Computed values

r²SCAN gives Mn1 O3 Te1 (P21/c, no. 14) (remark: not the ground state) a magnetization M of 1.0 Bohr magnetons per atom. r²SCAN gives Ti2Zr2O (P4/mmm) (+0.8% biaxial strain in the (110) plane) a density of electronic states g(E) within roughly 0.2 eV on either side of the Fermi level of 0.981 states/eV per atom, a ΔE vs. the undeformed cell of 1.552 meV/atom and a mean in-plane stress σ∥ (positive = tensile) of 2.038 GPa.